First-principles data

## tetragonal LaIr2GeP [#129]
r2SCAN results
N(E) within ~0.2 eV of EF: 0.425 states/eV per atom

## Sr5AgZn4 [P4/mmm], (110) surface, 8.1 Å film
r2SCAN results
N(E) within ~0.2 eV of EF: 0.865 states/eV per atom

## monoclinic ZrSeTe [#12], 2D sheet, 2 layers
LDA results
N(E) within ~0.2 eV of EF: 0.150 states/eV per atom

## tetragonal VPdAu [#107]
HSE06 results
N(E) within ~0.2 eV of EF: 0.751 states/eV per atom
average Fermi velocity: 4.138 10⁵ m/s

## Ag2AsSe3 [Imm2], (010) surface, 12.0 Å film
HSE06 results
N(E) within ~0.2 eV of EF: 0.161 states/eV per atom

## trigonal TaWN2 [#156], (11-20) facet, 7.5 Å film
PBEsol results
remark: doubtful: the cells may differ in a second way, such as a distortion that only some of them made, so their differences needn't come from the stated change
N(E) within ~0.2 eV of EF: 0.414 states/eV per atom

## rhombohedral Hf2ZrVN4 [#160]
v2-sregTM results
N(E) within ~0.2 eV of EF: 0.476 states/eV per atom

## rhombohedral CaPdCuGa [#160], (11-20) facet, 17.1 Å film
rMS-RPBEl results
N(E) within ~0.2 eV of EF: 0.469 states/eV per atom

## rhombohedral ScFe6Ge4 [#166], (0001) facet, 6.5 Å film
vdW-DF2 results
remark: not the ground state
N(E) within ~0.2 eV of EF: 1.168 states/eV per atom
spin polarization near EF: -7.22 %
highest spin magnetic moment among all atomic sites: 2.137 μB

## rhombohedral CoPt2Ni2 [#160], (11-20) facet, 7.9 Å film
r2SCAN results
N(E) within ~0.2 eV of EF: 0.834 states/eV per atom
spin polarization near EF: -61.69 %
highest spin magnetic moment among all atomic sites: 2.180 μB

## hexagonal MoPd5 [#189], (10-10) facet, 8.3 Å film
r2SCAN results
N(E) within ~0.2 eV of EF: 0.975 states/eV per atom

## NdRhSi3 [I4mm]
PBEsol results
N(E) within ~0.2 eV of EF: 1.092 states/eV per atom
spin polarization near EF: 72.18 %
highest spin magnetic moment among all atomic sites: 3.167 μB

## hexagonal Zr2BTe [#194], (11-20) facet, 3.6 Å film
HSE06 results
N(E) within ~0.2 eV of EF: 0.304 states/eV per atom

## rhombohedral BaPd2Au [#166], (11-20) facet, 9.2 Å film
r2SCAN results
N(E) within ~0.2 eV of EF: 0.349 states/eV per atom

## trigonal Ti2Ni3Cu [#164]
optB86b-vdW results
N(E) within ~0.2 eV of EF: 0.882 states/eV per atom

## monoclinic Sc6Sb3AsSe2 [#12], (010) facet, 5.9 Å film
TASK results
N(E) within ~0.2 eV of EF: 0.447 states/eV per atom

## tetragonal La2ScGe2 [#127]
PBEsol results
N(E) within ~0.2 eV of EF: 0.834 states/eV per atom

## PdAuSn6Sb2 [C2], (100) surface, 17.4 Å film
r²SCAN+SOC results
N(E) within ~0.2 eV of EF: 0.374 states/eV per atom

## monoclinic TiAlV2C4 [#12], (010) facet, 4.4 Å film
PBEsol results
remark: doubtful: the cells may differ in a second way, such as a distortion that only some of them made, so their differences needn't come from the stated change
N(E) within ~0.2 eV of EF: 0.422 states/eV per atom

## tetragonal TaMo2 [#123], (110) facet, 4.5 Å film
WC results
N(E) within ~0.2 eV of EF: 1.199 states/eV per atom

## rhombohedral Ti5Si [#155], (10-10) facet, 8.6 Å film
BEEF-vdW results
N(E) within ~0.2 eV of EF: 1.301 states/eV per atom

## hexagonal Ta4AuSiC2 [#187], (11-20) facet, 7.9 Å film
r²SCAN+D3(BJ) results
N(E) within ~0.2 eV of EF: 0.393 states/eV per atom

## orthorhombic Y2Ni2Ga [#71], (100) facet, 8.3 Å film
HSE12s results
N(E) within ~0.2 eV of EF: 0.517 states/eV per atom

## orthorhombic Sc3BiTe2 [#71]
r2SCAN results
N(E) within ~0.2 eV of EF: 0.643 states/eV per atom

## hexagonal Pd5Zn [#189], (10-10) facet, 16.3 Å film
PBEsol results
N(E) within ~0.2 eV of EF: 1.537 states/eV per atom

## CaPdBi, (110) film, about 7 Å thick, with La for the outermost Ca
r2SCAN results
N(E) within ~0.2 eV of EF: 0.656 states/eV per atom

## tetragonal Y3Ru2Ni [#123], (110) facet, 9.5 Å film
r²SCAN+rVV10 results
N(E) within ~0.2 eV of EF: 0.829 states/eV per atom

## trigonal Cr2PdTe6 [#162], 2D sheet, 1 layer
MS-B86bl results
N(E) within ~0.2 eV of EF: 0.291 states/eV per atom
spin polarization near EF: 27.54 %
highest spin magnetic moment among all atomic sites: 2.960 μB

## orthorhombic LaZnGe2 [#63]
HSE06 results
N(E) within ~0.2 eV of EF: 0.277 states/eV per atom

## tetragonal ScRhCuSi2 [#119], (100) facet, 7.7 Å film
PBEsol results
N(E) within ~0.2 eV of EF: 0.594 states/eV per atom

## hexagonal Zr2Co3Al [#194], (10-10) facet, 4.4 Å film
PBEsol+SOC results
N(E) within ~0.2 eV of EF: 1.325 states/eV per atom
highest spin magnetic moment among all atomic sites: 1.039 μB
maximum absolute m_orb over all atomic sites: 0.090 μB

## WNiSi, (001) slab, about 10 Å thick (on the ordered crystal's own axes), with Co for the outermost W
r2SCAN results
N(E) within ~0.2 eV of EF: 0.536 states/eV per atom
spin polarization near EF: -10.82 %
highest spin magnetic moment among all atomic sites: 1.687 μB